Simulation summary

With r²SCAN, we obtain for Sc in hcp Ru at the symmetric tilt grain boundary with boundary plane (10-11) and rotation axis [1-210] (replacing Ru at the most compressed boundary site, coverage of one solute atom per 0.66 nm²) (remark: this method missed its lab check) a segregation energy ΔE_seg from a bulk Ru substitutional site (negative if bound) of 0.11 eV.